Simulation summary

crystal	system	theory	remark	result
bare β-Ga2O3(010)	ordered monolayer of the sulfonic acid C12H26O3S (R-SO3H → RSO3* + H*, R = dodecyl, H* on a surface anion), 1.46 molecules per nm², 1 per cell	rev-vdW-DF2	this kind of calculation missed its lab check; such changes were mostly too negative	ΔΦ (vacuum level shift, no band bending) -0.66 eV
bare monoclinic ZrO2(001)	ordered monolayer of the sulfonic acid C10H5F17O3S (R-SO3H → RSO3* + H*, R = 1H,1H,2H,2H-perfluorodecyl, H* on a surface anion), 1.86 molecules per nm², 1 per cell	r²SCAN+rVV10 on rev-vdW-DF2 geometries	this kind of calculation missed its lab check; such changes were mostly too negative; the surface may rebuild to a lower form; includes a rearrangement of the surface	ΔΦ (vacuum level shift, no band bending) -0.30 eV
wurtzite ZnO, clean (10-10) surface	ordered monolayer of the carboxylic acid C12H25NO2 (R-COOH → RCOO* + H*, R = 11-aminoundecyl, H* on a surface anion), 4.47 × 10¹⁴ molecules/cm², 3 per cell	r²SCAN+rVV10 on rev-vdW-DF2 geometries	this kind of calculation missed its lab check; such changes were mostly too negative	ΔΦ (vacuum level shift, no band bending) -1.01 eV
bare Rh(111)	ordered monolayer of the phosphonic acid C10H6F17O3P (R-PO(OH)2 → RPO3H* + ½ H2, R = 1H,1H,2H,2H-perfluorodecyl), 2.68 molecules per nm², 1 per cell	rev-vdW-DF2	this kind of calculation missed its lab check; such changes were mostly too negative	overlayer-induced change in work function ΔW -0.09 eV
bare Ni(111)	ordered monolayer of the sulfonic acid C8H18O3S (R-SO3H → RSO3* + ½ H2, R = octyl), 3.85 molecules per nm², 1 per cell	optB88-vdW on rev-vdW-DF2 geometries	this kind of calculation missed its lab check; such changes were mostly too negative; noisy by about 0.05 eV	overlayer-induced change in work function ΔW -0.36 eV
unfunctionalized RuO2(110)	ordered monolayer of the carboxylic acid C5H10O2 (R-COOH → RCOO* + H*, R = butyl, H* on a surface anion), 5.1 × 10¹⁴ molecules/cm², 2 per cell	BEEF-vdW on rev-vdW-DF2 geometries	this kind of calculation missed its lab check; r2SCAN+rVV10's magnetism here may be an artefact; such changes were mostly too negative; not every molecule is bonded to the surface; protons moved, so the layer isn't quite the equation's product; without spin, though the layer may be magnetic	overlayer-induced change in work function ΔW -1.25 eV
hydroxylated (0001) surface of α-quartz SiO2 (geminal silanols, 9.7 OH/nm²)	ordered monolayer of the aminosilane C10H16F9NSi (O-H* + R-SiMe2(NMe2) → O-SiMe2R* + HNMe2, R = 1H,1H,2H,2H-perfluorohexyl), 3.25 × 10¹⁴ molecules/cm², 2 per cell	BEEF-vdW on rev-vdW-DF2 geometries	this kind of calculation missed its lab check; such changes were mostly too negative	ΔΦ (vacuum level shift, no band bending) 0.38 eV
bare rutile SnO2(110)	ordered monolayer of the carboxylic acid C7H5F9O2 (R-COOH → RCOO* + H*, R = 1H,1H,2H,2H-perfluorohexyl, H* on a surface anion), 1.86 molecules per nm², 2 per cell	rev-vdW-DF2	this kind of calculation missed its lab check; sensitive to the slab's thickness; such changes were mostly too negative	ΔΦ (vacuum level shift, no band bending) -1.53 eV
bare rutile TiO2(110)	ordered monolayer of the carboxylic acid C8H8O2 (R-COOH → RCOO* + H*, R = benzyl, H* on a surface anion), 3.49 × 10¹⁴ molecules/cm², 2 per cell	r²SCAN+rVV10 on rev-vdW-DF2 geometries	this kind of calculation missed its lab check; sensitive to the slab's thickness; such changes were mostly too negative	ΔΦ (vacuum level shift, no band bending) -1.01 eV
clean h-La2O3(0001) surface	ordered monolayer of the carboxylic acid C11H5F17O2 (R-COOH → RCOO* + H*, R = 1H,1H,2H,2H-perfluorodecyl, H* on a surface anion), 2.99 × 10¹⁴ molecules/cm², 2 per cell	BEEF-vdW on rev-vdW-DF2 geometries	this kind of calculation missed its lab check; such changes were mostly too negative; includes a rearrangement of the surface	ΔΦ (vacuum level shift, no band bending) 0.06 eV
bare CoSi2(111), ending in a Si-Co-Si trilayer	ordered monolayer of the carboxylic acid C5H10O2 (R-COOH → RCOO* + ½ H2, R = butyl), 3.28 molecules per nm², 2 per cell	r²SCAN+rVV10 on rev-vdW-DF2 geometries	this kind of calculation missed its lab check; such changes were mostly too negative	overlayer-induced change in work function ΔW -2.36 eV
bare Al(111)	ordered monolayer of the sulfonic acid C4H10O3S (R-SO3H → RSO3* + ½ H2, R = butyl), 4.84 molecules per nm², 1 per cell	rev-vdW-DF2	this kind of calculation missed its lab check; such changes were mostly too negative; a thicker slab binds a little more weakly	overlayer-induced change in work function ΔW -1.99 eV
bare θ-TaN(0001), Ta termination	ordered monolayer of the thiol C12H26S (R-SH → RS* + ½ H2, R = dodecyl), 5.38 × 10¹⁴ molecules/cm², 2 per cell	BEEF-vdW on rev-vdW-DF2 geometries	this kind of calculation missed its lab check; such changes were mostly too negative	overlayer-induced change in work function ΔW -2.44 eV
bare Ag(111)	ordered monolayer of the amine C8H19N (R-NH2 → RNH2*, R = octyl), 5.56 molecules per nm², 2 per cell	BEEF-vdW on rev-vdW-DF2 geometries	this kind of calculation missed its lab check; such changes were mostly too negative; not every molecule is bonded to the surface	overlayer-induced change in work function ΔW -1.68 eV
adsorbate-free Ta(110) surface	ordered monolayer of the phosphonic acid C10H6F17O3P (R-PO(OH)2 → RPO3* + H2, R = 1H,1H,2H,2H-perfluorodecyl), 2.61 × 10¹⁴ molecules/cm², 1 per cell	BEEF-vdW on rev-vdW-DF2 geometries	this kind of calculation missed its lab check; such changes were mostly too negative	overlayer-induced change in work function ΔW -1.31 eV
adsorbate-free Re(0001) surface	ordered monolayer of the carboxylic acid C13H26O2 (R-COOH → RCOO* + ½ H2, R = dodecyl), 3.81 × 10¹⁴ molecules/cm², 1 per cell	r²SCAN+rVV10 on rev-vdW-DF2 geometries	this kind of calculation missed its lab check; such changes were mostly too negative	overlayer-induced change in work function ΔW -1.76 eV